Relaxed structures from a DFT study of Be on C's site next to N on C's site in C (Fd-3m)

They can include metastable forms and reference structures, such as a clean host or a free molecule. Learned potentials proposed many of the starting structures, and made any amorphous part.

A periodic cell (BeC254N, charge +1, net moment 2 μB), relaxed in HSE06:
256
Lattice="-7.0913 7.0913 7.0913 7.0913 -7.0913 7.0913 7.0913 7.0913 -7.0913" pbc="T T T"
C 6.207 6.216 -6.2
C 6.207 7.973 -4.443
C 7.913 6.117 -4.344
C 5.315 5.317 -3.544
C 8.862 5.307 -3.534
C 3.545 7.091 -3.547
C 7.09 7.09 -3.541
C 6.201 2.655 -2.656
C 4.428 4.43 -2.657
C 2.659 6.205 -2.66
C 4.433 7.976 -2.662
C 7.975 4.414 -2.642
C 6.193 6.199 -2.647
C 3.54 1.774 -1.77
C 7.091 1.771 -1.772
C 5.316 3.544 -1.772
C 8.864 3.539 -1.766
C 3.544 5.319 -1.772
C 7.09 5.316 -1.769
C 1.773 7.092 -1.773
C 5.314 7.092 -1.769
C 3.547 8.863 -1.775
C 9.749 0.886 -0.887
C 4.429 2.657 -0.884
C 7.976 2.655 -0.882
C 11.517 2.663 -0.891
C 2.656 4.433 -0.887
C 6.201 4.429 -0.882
C 9.749 4.432 -0.885
C 0.886 6.206 -0.887
C 4.429 6.203 -0.884
C 7.977 6.204 -0.884
C 2.66 7.977 -0.888
C 6.205 7.976 -0.886
C 0.888 9.75 -0.886
C 4.435 9.746 -0.89
C 2.665 11.511 -0.898
C 7.092 -0.001 0
C 10.634 0.001 -0.001
C 1.749 1.797 -0.024
C 5.319 1.772 0.001
C 8.863 1.771 0.002
C 12.398 1.779 -0.006
C 3.54 3.543 -0.002
C 7.091 3.544 0.002
C 10.633 3.548 0
C 1.772 5.321 -0.001
C 5.316 5.317 0.001
C 0.001 7.092 0.002
C 3.544 7.091 0
C 7.091 7.09 0.001
C 1.773 8.863 0
C 0 10.636 0.001
C 3.548 10.633 -0.001
C 1.774 12.405 -0.001
N 0.807 0.965 0.807
C 9.75 -0.886 0.886
C 4.436 0.885 0.888
C 7.978 0.886 0.887
C 11.519 0.889 0.884
C 2.648 2.656 0.891
C 6.205 2.659 0.888
C 9.749 2.66 0.886
C 0.884 4.436 0.884
C 4.429 4.43 0.888
C 7.977 4.432 0.887
C -0.887 6.206 0.886
C 2.658 6.205 0.886
C 6.203 6.204 0.887
C 0.887 7.977 0.887
C 4.432 7.977 0.886
C -0.887 9.75 0.888
C 2.66 9.748 0.885
C 0.888 11.519 0.888
Be 1.715 0.058 1.715
C -0.024 1.797 1.749
C 7.092 -1.773 1.772
C 10.636 -1.772 1.773
C 5.321 -0.001 1.774
C 8.864 0 1.773
C 12.406 0.002 1.771
C 3.55 1.774 1.774
C 7.092 1.773 1.774
C 10.634 1.774 1.772
C 1.771 3.549 1.771
C 5.322 3.549 1.772
C 8.863 3.546 1.773
C -0.001 5.321 1.772
C 3.545 5.319 1.773
C 7.092 5.319 1.773
C -1.774 7.092 1.773
C 1.772 7.091 1.773
C 5.318 7.091 1.772
C -0.001 8.863 1.774
C 3.545 8.863 1.772
C 1.773 10.634 1.774
C -0.001 12.405 1.774
C 0.891 2.656 2.648
C 9.75 -2.659 2.659
C 4.438 -0.886 2.659
C 7.978 -0.886 2.658
C 11.522 -0.887 2.66
C 6.207 0.887 2.66
C 9.75 0.886 2.658
C 2.747 0.951 2.747
C 4.445 2.671 2.665
C 7.978 2.66 2.66
C -0.888 4.433 2.656
C 2.659 4.433 2.659
C 6.207 4.435 2.661
C -2.66 6.205 2.659
C 0.886 6.205 2.658
C 4.431 6.205 2.659
C -0.888 7.977 2.66
C 2.658 7.977 2.658
C 0.885 9.748 2.66
C 4.432 9.749 2.658
C -0.899 11.511 2.665
C 2.659 11.517 2.659
C 7.091 -3.544 3.542
C 10.635 -3.546 3.545
C 5.32 -1.773 3.545
C 8.864 -1.771 3.543
C 7.092 0.001 3.546
C -1.77 1.774 3.541
C 5.322 1.774 3.548
C 8.864 1.772 3.545
C -0.002 3.543 3.541
C 3.547 3.549 3.547
C 7.092 3.548 3.547
C -1.773 5.319 3.544
C 1.772 5.319 3.545
C 5.319 5.32 3.545
C -3.547 7.091 3.545
C 0 7.091 3.545
C 3.543 7.091 3.543
C -1.776 8.863 3.547
C 1.772 8.863 3.546
C 5.316 8.864 3.542
C -0.001 10.633 3.548
C 3.545 10.635 3.545
C 3.557 0.002 3.557
C 1.774 1.774 3.551
C 9.748 -4.431 4.431
C 4.43 -2.658 4.43
C 7.976 -2.655 4.428
C 2.659 -0.886 4.439
C 6.207 -0.885 4.432
C 0.888 0.885 4.437
C 4.449 0.889 4.45
C 7.978 0.887 4.432
C -0.884 2.657 4.429
C 2.665 2.671 4.445
C 6.209 2.662 4.435
C 9.752 2.657 4.429
C -2.657 4.43 4.428
C 0.888 4.43 4.429
C 4.434 4.436 4.434
C 7.979 4.435 4.434
C -0.884 6.203 4.429
C 2.658 6.205 4.431
C 6.204 6.207 4.431
C -2.662 7.976 4.434
C 0.886 7.977 4.432
C 4.427 7.979 4.428
C 2.657 9.748 4.432
C 5.315 -3.543 5.315
C 8.862 -3.538 5.31
C 3.545 -1.773 5.32
C 7.091 -1.77 5.316
C 1.773 -0.001 5.321
C 5.325 0 5.325
C 0 1.772 5.319
C 3.548 1.774 5.323
C 7.093 1.773 5.32
C -1.772 3.545 5.317
C 1.772 3.549 5.322
C 5.319 3.547 5.319
C 8.863 3.542 5.315
C -3.544 5.317 5.315
C 0.001 5.317 5.316
C 3.545 5.32 5.319
C 7.089 5.323 5.321
C -1.769 7.092 5.315
C 1.772 7.091 5.318
C 5.31 7.093 5.31
C 3.542 8.864 5.316
C 7.968 -4.415 6.188
C 6.201 -2.653 6.201
C 4.432 -0.885 6.207
C 2.66 0.887 6.208
C 6.209 0.888 6.209
C 0.888 2.659 6.206
C 4.435 2.662 6.209
C -0.883 4.429 6.202
C 2.66 4.435 6.207
C 6.207 4.435 6.207
C -6.201 6.216 6.208
C -2.647 6.199 6.193
C 0.887 6.204 6.204
C 4.43 6.207 6.204
C -4.443 7.973 6.208
C -0.886 7.976 6.205
C 6.187 7.987 6.187
C 7.067 -7.068 7.067
C 7.085 -3.534 7.085
C 1.772 -1.773 7.092
C 5.316 -1.77 7.091
C 3.545 0.001 7.092
C -1.772 1.771 7.091
C 1.773 1.773 7.092
C 5.319 1.773 7.093
C 0.001 3.544 7.091
C 3.547 3.548 7.092
C -1.769 5.316 7.09
C 1.772 5.319 7.092
C 5.321 5.323 7.09
C -3.541 7.09 7.09
C -4.344 6.117 7.913
C 6.187 -4.415 7.968
C 4.427 -2.655 7.977
C 2.658 -0.886 7.978
C 0.887 0.886 7.978
C 4.432 0.887 7.979
C -0.882 2.655 7.976
C 2.66 2.66 7.978
C -2.642 4.414 7.975
C 0.887 4.432 7.977
C 4.433 4.435 7.979
C -0.884 6.204 7.977
C 5.31 -3.538 8.863
C 3.543 -1.771 8.864
C 1.772 0 8.864
C 0.001 1.771 8.863
C 3.544 1.772 8.864
C -1.766 3.539 8.864
C 1.773 3.546 8.863
C 5.314 3.542 8.864
C -3.534 5.307 8.862
C 4.43 -4.431 9.748
C -0.887 0.886 9.749
C 0.886 2.66 9.749
C -0.885 4.432 9.749
C 2.658 -2.659 9.75
C 0.886 -0.886 9.75
C 2.658 0.886 9.75
C 4.429 2.657 9.752
C 3.545 -3.546 10.636
C 1.772 -1.772 10.637
C -0.001 0.001 10.635
C 1.772 1.774 10.635
C 2.659 -0.887 11.522
C 0.884 0.889 11.519
C -0.891 2.663 11.517
C 1.771 0.002 12.406
C -0.006 1.779 12.398

A periodic cell (BeC254N, net moment 1 μB), relaxed in HSE06:
256
Lattice="-7.0913 7.0913 7.0913 7.0913 -7.0913 7.0913 7.0913 7.0913 -7.0913" pbc="T T T"
C 7.088 5.321 -5.319
C 6.203 4.433 -4.432
C 4.433 6.206 -4.432
C 3.547 3.547 -3.544
C 7.089 3.546 -3.546
C 5.318 5.319 -3.545
C 3.549 7.095 -3.545
C 2.662 2.661 -2.657
C 6.204 2.659 -2.659
C 4.433 4.434 -2.658
C 7.977 4.432 -2.661
C 2.666 6.212 -2.659
C 6.204 6.205 -2.659
C 4.433 7.979 -2.659
C 2.659 9.75 -2.66
C 3.547 1.774 -1.772
C 7.091 1.772 -1.773
C 5.319 3.545 -1.773
C 8.868 3.545 -1.779
C 1.779 3.55 -1.77
C 3.548 5.322 -1.77
C 7.091 5.318 -1.773
C 1.775 7.094 -1.771
C 5.319 7.092 -1.771
C 3.545 8.865 -1.773
C 2.66 0.888 -0.886
C 6.204 0.886 -0.886
C 9.739 0.884 -0.878
C 0.901 2.658 -0.875
C 4.433 2.659 -0.886
C 7.979 2.657 -0.889
C 2.663 4.435 -0.884
C 6.206 4.43 -0.888
C 0.888 6.209 -0.884
C 4.434 6.208 -0.883
C 2.659 7.98 -0.885
C 3.545 0.003 -0.001
C 7.089 -0.001 0.001
C 1.78 1.775 0.006
C 5.319 1.773 0
C 8.859 1.77 0.004
C 0.003 3.547 0.002
C 3.547 3.546 0.002
C 7.093 3.544 -0.002
C 1.774 5.321 0.002
C 5.318 5.314 -0.002
C 0 7.093 0.001
C 3.545 7.097 0.007
C 1.766 8.865 -0.005
C 2.655 -0.881 0.884
C 6.203 -0.885 0.887
C 9.749 -0.888 0.889
C 13.294 -0.886 0.886
C 0.886 0.888 0.886
C 4.432 0.887 0.887
C 7.974 0.886 0.889
C 11.523 0.886 0.884
C 2.663 2.659 0.891
C 6.205 2.658 0.886
C 9.751 2.657 0.885
C 0.888 4.433 0.889
C 4.432 4.43 0.887
C 7.98 4.428 0.884
C -0.887 6.208 0.889
C 2.66 6.207 0.89
C 6.207 6.193 0.878
C 0.884 7.979 0.887
C 4.436 7.988 0.895
C -0.888 9.75 0.887
C 2.644 9.757 0.874
C 0.881 11.527 0.884
C 3.541 -1.763 1.769
C 10.637 -1.774 1.774
C 1.77 0.003 1.772
C 5.318 0.002 1.773
C 8.862 -0.001 1.774
C 12.409 0 1.772
C -0.001 1.773 1.772
C 3.547 1.773 1.775
C 7.09 1.772 1.774
C 10.637 1.772 1.771
C -1.772 3.545 1.771
C 1.773 3.545 1.774
C 5.319 3.545 1.773
C 8.866 3.543 1.772
C 0 5.32 1.774
C 3.545 5.316 1.775
C 7.093 5.314 1.773
C -1.773 7.092 1.774
C 1.774 7.095 1.773
C 5.317 7.087 1.78
C -0.002 8.864 1.773
C 3.527 8.887 1.76
C -1.774 10.635 1.775
C 1.763 10.641 1.769
C 6.201 -2.661 2.669
C 9.753 -2.657 2.661
C 2.645 -2.645 2.653
C 0.882 -0.883 2.658
C 4.431 -0.883 2.659
C 7.977 -0.886 2.662
C -0.888 0.887 2.658
C 2.658 0.887 2.66
C 6.204 0.887 2.66
C 9.751 0.886 2.659
C -2.659 2.658 2.658
C 0.885 2.658 2.659
C 4.432 2.658 2.661
C 7.978 2.658 2.659
C -0.887 4.431 2.659
C 2.656 4.429 2.661
C 6.204 4.429 2.66
C -2.659 6.204 2.659
C 0.885 6.205 2.662
C 4.427 6.199 2.666
C -0.888 7.978 2.66
C 2.66 7.981 2.669
C -2.659 9.75 2.661
C 0.882 9.751 2.659
C 1.766 -1.767 3.545
C 5.319 -1.77 3.545
C 8.875 -1.762 3.549
C -0.002 0.002 3.546
C 3.545 0.001 3.546
C 7.091 0.001 3.546
C -1.773 1.773 3.546
C 1.771 1.773 3.546
C 5.318 1.773 3.546
C 8.864 1.773 3.545
C -3.544 3.543 3.545
C -0.004 3.542 3.546
C 3.544 3.544 3.547
C 7.091 3.544 3.546
C -1.773 5.318 3.545
C 1.761 5.307 3.549
C 5.317 5.316 3.547
C -3.545 7.091 3.546
C -0.001 7.091 3.546
C -1.773 8.864 3.546
C 1.769 8.863 3.545
C 7.115 -3.525 3.562
C 3.525 7.067 3.563
C 4.44 -2.665 4.424
C 7.998 -2.639 4.431
C 2.658 -0.886 4.431
C 6.207 -0.885 4.434
C 0.885 0.886 4.433
C 4.432 0.886 4.432
C 7.978 0.887 4.433
C -0.889 2.657 4.432
C 2.657 2.658 4.434
C 6.204 2.658 4.432
C -2.66 4.432 4.431
C 0.879 4.425 4.433
C 4.429 4.429 4.434
C 7.978 4.43 4.432
C -4.431 6.204 4.432
C -0.888 6.204 4.433
C 2.638 6.184 4.431
C 6.201 6.2 4.435
C -2.659 7.978 4.432
C 0.884 7.975 4.434
C 2.664 9.741 4.424
C 6.288 -4.372 4.472
C 4.371 7.894 4.472
C 7.105 -5.304 5.325
C 5.334 -3.541 5.32
C 3.545 -1.777 5.313
C 7.096 -1.767 5.321
C 1.773 0 5.318
C 5.319 0 5.318
C -0.002 1.772 5.32
C 3.546 1.772 5.318
C 7.09 1.773 5.317
C -1.774 3.545 5.318
C 1.768 3.543 5.321
C 5.317 3.544 5.319
C 8.862 3.545 5.317
C -3.546 5.32 5.317
C -0.003 5.316 5.32
C 3.54 5.311 5.322
C 7.09 5.317 5.318
C -5.318 7.092 5.318
C -1.773 7.092 5.317
C 1.766 7.086 5.321
C 5.303 7.077 5.325
C 3.54 8.848 5.321
C 4.437 -4.437 6.196
C 2.662 -2.663 6.201
C 6.206 -2.649 6.213
C 0.888 -0.888 6.203
C 4.434 -0.889 6.203
C -0.887 0.886 6.206
C 2.661 0.885 6.203
C 6.204 0.887 6.205
C -2.661 2.661 6.204
C 0.883 2.657 6.208
C 4.431 2.658 6.205
C 7.974 2.66 6.202
C -4.436 4.435 6.201
C -0.89 4.432 6.206
C 2.656 4.427 6.208
C 6.203 4.43 6.206
C -2.66 6.208 6.202
C 0.882 6.202 6.207
C 4.432 6.19 6.216
C 7.088 -7.089 7.087
C 5.319 -5.32 7.086
C 3.549 -3.55 7.087
C 1.774 -1.775 7.09
C 5.321 -1.768 7.095
C 0.001 -0.001 7.091
C 3.546 -0.002 7.089
C -1.774 1.774 7.093
C 1.776 1.773 7.089
C 5.318 1.772 7.091
C -0.006 3.546 7.098
C 3.545 3.543 7.093
C 7.088 3.546 7.09
C -3.551 3.55 7.084
C -5.322 5.321 7.089
C -1.775 5.325 7.086
C 1.77 5.316 7.093
C 5.315 5.311 7.098
C 3.543 7.088 7.093
C 6.205 -4.432 7.976
C 4.434 -2.66 7.976
C 2.662 -0.889 7.976
C 0.898 0.883 7.969
C 4.432 0.885 7.977
C -0.897 2.655 7.986
C 2.66 2.659 7.979
C -2.666 4.447 7.966
C 0.884 4.431 7.981
C 4.432 4.428 7.982
C 3.547 -1.775 8.863
C 1.777 -0.002 8.865
C 0.004 1.773 8.871
C 3.546 1.772 8.865
C 1.774 3.545 8.866
C -1.796 3.564 8.851
C -0.005 5.316 8.864
C 2.663 -2.664 9.75
C -0.796 0.796 9.68
N -2.731 2.731 9.675
C 0.901 -0.901 9.75
C 2.661 0.886 9.751
C 0.892 2.664 9.757
C 1.779 -1.78 10.637
C 0.007 -0.008 10.64
C 1.775 1.773 10.639
C -3.563 3.562 10.615
Be -1.837 1.835 10.662
C 0.891 0.89 11.526
C 0.884 -0.884 13.294
C -0.889 0.889 13.289

A periodic cell (BeC254N, charge -1), relaxed in HSE06:
256
Lattice="-7.0913 7.0913 7.0913 7.0913 -7.0913 7.0913 7.0913 7.0913 -7.0913" pbc="T T T"
C 6.151 6.151 -6.14
C 6.207 4.417 -4.417
C 4.417 6.207 -4.417
C 7.967 6.209 -4.44
C 6.209 7.967 -4.44
C 3.543 3.543 -3.543
C 7.087 3.537 -3.538
C 5.314 5.314 -3.541
C 3.537 7.087 -3.538
C 7.09 7.09 -3.546
C 2.656 2.656 -2.657
C 6.205 2.654 -2.654
C 9.747 2.661 -2.661
C 4.43 4.43 -2.656
C 7.975 4.433 -2.661
C 2.654 6.205 -2.654
C 6.203 6.203 -2.659
C 4.433 7.975 -2.661
C 2.661 9.747 -2.661
C 3.54 1.771 -1.767
C 7.09 1.77 -1.771
C 10.633 1.776 -1.776
C 1.771 3.54 -1.767
C 5.317 3.543 -1.771
C 8.862 3.549 -1.775
C 3.543 5.317 -1.771
C 7.09 5.319 -1.773
C 1.77 7.09 -1.771
C 5.319 7.09 -1.773
C 3.548 8.862 -1.775
C 1.776 10.633 -1.776
C 6.205 0.885 -0.886
C 9.751 0.887 -0.887
C 4.431 2.658 -0.885
C 7.977 2.659 -0.887
C 2.658 4.432 -0.885
C 6.204 4.432 -0.886
C 0.885 6.205 -0.886
C 4.431 6.204 -0.886
C 2.659 7.977 -0.887
C 0.887 9.751 -0.887
Be 0.005 0.005 0.005
C 7.091 -0.001 -0.001
C 10.64 0 0
C 1.78 1.781 0.022
C 5.319 1.772 0
C 8.864 1.773 -0.001
C 12.397 1.783 -0.02
C 3.55 3.55 0.001
C 7.091 3.546 0
C 1.772 5.319 0
C 5.319 5.319 0
C -0.001 7.091 -0.001
C 3.545 7.091 0
C 1.772 8.864 -0.001
C 0 10.64 0
C 1.783 12.397 -0.02
C 6.205 -0.886 0.885
C 9.751 -0.887 0.887
C 4.433 0.886 0.886
C 7.978 0.885 0.885
C 11.526 0.884 0.884
C 2.669 2.67 0.89
C 6.205 2.659 0.886
C 9.749 2.66 0.885
C 0.886 4.433 0.886
C 4.434 4.434 0.887
C 7.977 4.432 0.886
C -0.886 6.205 0.885
C 2.659 6.205 0.886
C 6.205 6.205 0.887
C 0.885 7.978 0.885
C 4.432 7.977 0.886
C 2.66 9.75 0.885
C -0.887 9.751 0.887
C 0.884 11.526 0.884
N 0.954 0.954 0.954
C 3.54 -1.767 1.771
C 7.09 -1.77 1.77
C 10.633 -1.776 1.776
C 1.78 0.022 1.78
C 5.319 0.001 1.772
C 8.864 -0.001 1.772
C 12.397 -0.02 1.783
C 0.022 1.781 1.78
C 3.552 1.776 1.776
C 7.092 1.771 1.77
C 10.638 1.769 1.769
C -1.767 3.54 1.771
C 5.32 3.547 1.773
C 8.864 3.544 1.771
C 1.776 3.552 1.776
C 0 5.319 1.772
C 3.547 5.321 1.773
C 7.092 5.319 1.773
C -1.771 7.09 1.77
C 1.77 7.092 1.77
C 5.318 7.092 1.773
C -0.001 8.864 1.772
C 3.544 8.865 1.771
C -1.776 10.633 1.776
C 1.769 10.639 1.769
C -0.02 12.397 1.783
C 2.656 -2.657 2.656
C 6.205 -2.654 2.654
C 9.747 -2.661 2.661
C 4.431 -0.885 2.658
C 7.977 -0.887 2.659
C 2.669 0.89 2.669
C 6.205 0.886 2.659
C 9.749 0.885 2.66
C -2.657 2.656 2.656
C 0.89 2.67 2.669
C 4.435 2.662 2.662
C 7.977 2.655 2.655
C -0.885 4.432 2.658
C 2.662 4.436 2.662
C 6.206 4.432 2.66
C -2.654 6.205 2.654
C 0.886 6.205 2.659
C 4.432 6.206 2.66
C -0.887 7.977 2.659
C 2.655 7.977 2.655
C -2.661 9.747 2.661
C 0.885 9.75 2.66
C 3.543 -3.543 3.543
C 7.087 -3.538 3.537
C 1.771 -1.767 3.54
C 5.317 -1.771 3.543
C 8.862 -1.775 3.548
C 3.55 0.001 3.55
C 7.091 0 3.546
C -1.767 1.771 3.54
C 5.32 1.774 3.547
C 8.864 1.771 3.544
C -3.543 3.543 3.543
C 0.001 3.55 3.55
C 3.549 3.549 3.549
C 7.094 3.539 3.539
C -1.771 5.317 3.543
C 1.773 5.321 3.547
C 5.322 5.322 3.549
C -3.538 7.087 3.537
C 0 7.091 3.546
C 3.539 7.094 3.539
C -1.775 8.862 3.549
C 1.77 8.865 3.544
C 1.776 1.776 3.552
C 6.207 -4.417 4.417
C 4.43 -2.656 4.43
C 7.975 -2.661 4.433
C 2.658 -0.885 4.431
C 6.204 -0.886 4.431
C 0.886 0.886 4.433
C 4.434 0.887 4.434
C 7.977 0.886 4.432
C -0.885 2.658 4.431
C 2.662 2.662 4.435
C 6.206 2.66 4.432
C -2.656 4.43 4.43
C 0.887 4.434 4.434
C 4.435 4.435 4.435
C 7.975 4.421 4.421
C -4.417 6.207 4.417
C -0.886 6.204 4.431
C 2.66 6.206 4.432
C 6.208 6.208 4.438
C -2.661 7.975 4.433
C 0.886 7.977 4.432
C 4.421 7.975 4.421
C 5.314 -3.541 5.314
C 3.543 -1.771 5.317
C 7.09 -1.773 5.319
C 1.772 0.001 5.319
C 5.319 0.001 5.319
C 0 1.772 5.319
C 3.547 1.774 5.32
C 7.092 1.773 5.318
C -1.771 3.543 5.317
C 1.773 3.547 5.32
C 5.322 3.549 5.322
C -3.541 5.314 5.314
C 0 5.319 5.319
C 3.549 5.322 5.322
C 7.109 5.313 5.313
C -1.773 7.09 5.319
C 1.773 7.092 5.318
C 5.312 7.109 5.313
C 6.15 -6.14 6.15
C 4.417 -4.417 6.207
C 7.967 -4.439 6.209
C 2.654 -2.654 6.205
C 6.203 -2.659 6.203
C 0.885 -0.886 6.205
C 4.431 -0.886 6.204
C -0.886 0.885 6.205
C 2.659 0.886 6.205
C 6.205 0.887 6.205
C -2.654 2.654 6.205
C 0.886 2.659 6.205
C 4.432 2.66 6.206
C -4.417 4.417 6.207
C -0.886 4.432 6.204
C 2.66 4.432 6.206
C 6.208 4.438 6.208
C -6.14 6.151 6.151
C -2.659 6.203 6.203
C 0.887 6.205 6.205
C 4.438 6.208 6.208
C -4.44 7.967 6.209
C 3.537 -3.538 7.087
C 7.09 -3.546 7.09
C 1.77 -1.77 7.09
C 5.319 -1.773 7.09
C -0.001 -0.001 7.091
C 3.545 0 7.091
C -1.771 1.77 7.09
C 1.77 1.771 7.092
C 5.318 1.773 7.092
C -3.538 3.537 7.087
C 0 3.546 7.091
C 3.539 3.539 7.094
C -1.773 5.319 7.09
C 1.773 5.319 7.092
C 5.313 5.313 7.109
C -3.546 7.09 7.09
C 6.209 -4.439 7.967
C 4.433 -2.661 7.975
C 2.659 -0.887 7.977
C 0.885 0.885 7.978
C 4.432 0.886 7.977
C -0.887 2.659 7.977
C 2.655 2.655 7.977
C -2.661 4.433 7.975
C 0.886 4.432 7.977
C 4.421 4.421 7.975
C -4.44 6.209 7.967
C 3.548 -1.775 8.862
C 1.772 -0.001 8.864
C -0.001 1.773 8.864
C 3.544 1.771 8.864
C -1.775 3.549 8.862
C 1.77 3.544 8.864
C 2.661 -2.661 9.747
C 2.66 0.885 9.75
C -2.661 2.661 9.747
C 0.885 2.66 9.75
C 0.887 -0.887 9.751
C -0.887 0.887 9.751
C 1.776 -1.776 10.633
C 0 0 10.64
C -1.776 1.776 10.633
C 1.769 1.769 10.639
C 0.884 0.884 11.526
C 1.783 -0.02 12.397
C -0.02 1.783 12.397
